DFT results

Q: What does r2SCAN+rVV10 give for the reaction ethanedithiol → C2H5S2* + H* (by S-H scission, with the H going to the surface's N; ethanedithiol = 1,2-ethanedithiol) on clean TiN(100) (A = 1.16 nm² per cell)?
A: The Bader net atomic charge of the reacting Ti at the saddle point is 1.84 e, the Bader net atomic charge of the reacting N at the saddle point is -1.75 e, the Bader net atomic charge of the reacting S at the saddle point is -0.39 e and the Bader net atomic charge of the reacting H at the saddle point is 0.26 e.